Ba2 Ga4 Hg3 Pd1 (space group P-4m2, No. 115) | DFT-PBEsol | enthalpy of formation: -0.47 eV/atom
Hf5 Sb4 (space group I4/m, No. 87), keeping the Hf5Bi4 lattice | BEEF-vdW | density of states N(E) averaged over approximately E_F ± 0.2 eV: 1.016 states/eV per atom
Ti3Mo4 (space group I4/mmm) | DFT-PBEsol | density of states N(E) averaged over approximately E_F ± 0.2 eV: 1.068 states/eV per atom
O8 Si1 Zr3 (space group P-4m2, No. 115) | DFT-HSE06 | calculated VBM–CBM gap: 3.22 eV
In2 Pd1 Rh1 (space group P4/mmm, No. 123), initial space group P4/mmm, form 2 | DFT-HSE06 | elastic stiffness constant C13: 137.9 GPa | elastic stiffness constant C33: 165.5 GPa | elastic stiffness constant C44: 70.75 GPa | relative energy E_rel vs. the P4/mmm (form 1) polymorph: -10.61 meV/atom | Poisson's ratio (Hill): 0.369 | longitudinal wave velocity of the polycrystalline aggregate: 4.369 km s⁻¹
NbW (space group Cmmm) | DFT-HSE06 (remark: doubtful: it includes the strain energy of another functional's geometry) | energy difference ΔE with respect to the Fd-3m ordered configuration: 15.79 meV/atom
F6 Rb2 Ru1 (space group P-3m1, No. 164) | mBEEF | magnetic moment: 0.22 μB per atom
Ag1 Au5 Sb4 Sn4 (space group P-1, No. 2), 2 GPa | DFT-r2SCAN | lattice parameter along the a axis: 6.762 Å | lattice parameter b: 6.766 Å | cell length c: 8.436 Å | crystallographic density D_x: 10.22 g/cm^3 | mean nearest-neighbour distance: 2.737 Å | shortest bond length from Sb to its first coordination sphere: 2.698 Å
AuPb (space group P63/mmc) | DFT-HSE06 | enthalpy of formation: -0.08 eV/atom
B4 ZnO, (10-10) in-plane biaxial strain of +2.4% | DFT-r2SCAN | harmonic mean of the directional hole effective masses: 0.578 m₀ | E_strained − E_unstrained: 8.374 meV/atom | average in-plane stress (σ_xx + σ_yy)/2 (tensile > 0): 4.795 GPa [measured: unstrained ZnO (P63mc): hole mass 0.59 m_e (overall value)]
alpha-Ta2C (space group P-3m1, No. 164) | SevenNet-l3i5 (machine-learned potential) | Voigt–Reuss–Hill shear modulus: 95.59 GPa | VRH-averaged elastic modulus E: 255.2 GPa | elastic stiffness constant C11: 374.9 GPa | elastic stiffness constant C12: 168.6 GPa | elastic stiffness constant C13: 198.6 GPa | elastic stiffness constant C33: 452.5 GPa
Bi2 Ca1 O9 Ta2 (space group I4/mmm, No. 139) | DFT-r2SCAN | median optical excitation energy: 6.863 eV
Ce1 Cu1 Ge2 Mn1 (space group I-4m2, No. 119) | DFT-r2SCAN (remark: doubtful: the cell isn't fully relaxed) | magnetic moment: 0.89 μB per atom
CoPd2 (space group Cmcm), spins up-down-up-down | OFR2 | magnetic moment: 0.00 μB per atom
Fe1 Pt4 Zn1 (space group P4/mmm, No. 123), (001) in-plane biaxial strain of -1.5% | DFT-HSE06 | calculated VBM–CBM gap: 0.00 eV
Zr2Rh4NiIr (space group Cmmm) | DFT-PBEsol | enthalpy of formation: -0.67 eV/atom
Co1 Y3 Zn2 (space group P4/mmm, No. 123) | PBEsol+SOC | magnetic moment: 0.07 μB per atom
Br2 Cl1 Tl3 (space group P-3m1, No. 164) | DFT-PBEsol | mean atomic volume: 34.0 Å³ per atom
Mo1 Si2 V2 (space group P4/mbm, No. 127), keeping the Ta2MoSi2 lattice | DFT-r2SCAN | calculated VBM–CBM gap: 0.00 eV
C42H24N16Te2 (space group P-1, No. 2) | optB86b-vdW (remark: doubtful: it includes the strain energy of another functional's geometry) | enthalpy of formation: 0.18 eV/atom
Al1 B1 Zr2 (space group R-3m, No. 166) | DFT-PBEsol | enthalpy of formation: -0.38 eV/atom
C2 Ga1 Mo3 (space group P63/mmc, No. 194) | DFT-PBEsol | density of states N(E) averaged over approximately E_F ± 0.4 eV: 0.658 states/eV per atom
Lu6Se5 (space group C2/m) | DFT-r2SCAN | lattice parameter along the a axis: 6.806 Å | lattice parameter b: 11.78 Å | cell length c: 6.793 Å | crystallographic density D_x: 9.385 g/cm^3 | mean nearest-neighbour distance: 2.784 Å | lattice parameter β (conventional cell): 110.1 deg
As1 Se1 Ta1 (space group P4/nmm, No. 129) | DFT-PBEsol | mean atomic volume: 18.0 Å³ per atom